{"compound": "Mn impurity at the coincidence-matched Cu(111)/bilayer-graphene heterointerface", "system": "one solute in every 0.66 nm², 12:13 surface cells coincident, 16.1° twist, graphene lattice strained by -1.5% and -1.5%", "method": "rev-vdW-DF2", "remark": "the same calculation in r2SCAN missed its lab check; an idealized interface, with no sites tried inside the graphene", "Rice-Wang strengthening energy per solute atom (positive = strengthening, negative = embrittling), solute remaining on the Cu surface [eV]": -0.01}
{"compound": "isolated neutral Pd–Hf diatomic system", "system": "state: lowest found, energy reference: free atoms", "method": "scalar-relativistic CCSD(T)", "remark": "not checked against measurements; lacks spin-orbit coupling, which matters here", "interatomic potential at 1.1 Å [eV]": 135.8, "interatomic potential at 1.3 Å [eV]": 50.67, "interatomic potential at 1.4 Å [eV]": 30.23, "interatomic potential at 1.5 Å [eV]": 17.23, "interatomic potential at 1.6 Å [eV]": 9.134, "interatomic potential at 1.8 Å [eV]": 0.978}